| Formula | Symmetry | Case | Method | Remark | Work function [eV] |
|---|---|---|---|---|---|
| hexagonal CaZnGe(11-20) surface | P-6m2, no. 187 | thickness t = 4.2 Å | DFT-PBEsol | - | 3.3 |
| monoclinic In3Se4(110) surface | C2/m, no. 12 | thickness t = 7.6 Å | r2SCAN+SOC | - | 4.4 |
| monoclinic CuGe2P3(010) surface | Cc, no. 9 | thickness t = 17.0 Å | DFT-PBEsol | doubtful | 4.8 |
| tetragonal Fe5PtPd3Ni(110) surface | P4mm, no. 99 | thickness t = 7.5 Å | DFT-PBEsol | - | 4.8 |
| orthorhombic W7Ag(010) surface | Cmmm, no. 65 | thickness t = 11.1 Å | DFT-r2SCAN | - | 4.8 |
| monoclinic Ti2Mo3Si4(100) surface | P2_1/c, no. 14 | thickness t = 12.3 Å | AM05 | - | 4.5 |
| tetragonal Fe8Zn(110) surface | I4/mmm, no. 139 | thickness t = 11.9 Å | DFT-r2SCAN | - | 4.8 |
| orthorhombic TiTaMo2(001) surface | Cmcm, no. 63 | thickness t = 9.0 Å | HSE12 | - | 4.8 |
| tetragonal Nb3Se2 | I4/mmm, no. 139 | 2D sheet, 2-layer | DFT-r2SCAN | - | 4.0 |
| Y2RhNiAl | - | (100) surface slab, approximately 8 Å thick, indexed in the ordered unit cell, with In on the outermost Al sites | DFT-r2SCAN | - | 3.7 |
| LaCuIn2 | - | (001) surface slab, approximately 11 Å thick, indexed in the ordered unit cell, with Al on the outermost In sites | v2-sregTM | - | 4.0 |
| monoclinic Sc4BBrCl4(010) surface | C2/m, no. 12 | thickness t = 5.3 Å | r2SCAN+SOC | - | 2.6 |
| tetragonal Pd5Cu4(101) surface | I4/mmm, no. 139 | thickness t = 6.7 Å | HSE03 | - | 4.8 |
| orthorhombic V11Mo(001) surface | Immm, no. 71 | thickness t = 19.0 Å | vdW-DF3-opt2 | - | 5.0 |
| tetragonal SrIr2Si2(100) surface | I4/mmm, no. 139 | thickness t = 8.2 Å | BLYP | - | 3.3 |
| HfAuAg | P4/nmm | (100) surface, 6.9 Å film | HISS+SOC | - | 3.7 |
| monoclinic Au2CuSn4(001) surface | C2/m, no. 12 | thickness t = 17.6 Å | r2SCAN+D3(BJ)-ATM | - | 4.4 |
| hexagonal Y2PTe(11-20) surface | P6_3/mmc, no. 194 | thickness t = 6.1 Å | DFT (LDA) | - | 3.7 |
| NbSn2S4Se2 | C2/m | sheet, 2 layers | HISS | doubtful | 5.7 |
| ScMnSi | P4/nmm | (100) surface, 9.4 Å film | TM | - | 4.0 |
| MoPt2-type WPt2(010) surface | - | thickness t = 9.9 Å | DFT-HSE06 | - | 5.0 |
| RuRh3Co2 | P3m1 | (11-20) surface, 6.6 Å film | DFT-r2SCAN | - | 4.4 |
| monoclinic NbW2Mo8(100) surface | C2/m, no. 12 | thickness t = 16.8 Å | DFT-r2SCAN | - | 4.0 |
| Ni5Si | - | (010) surface slab, about 11 Å thick, with platinum in place of the outermost nickel | DFT (LDA) | doubtful | 5.3 |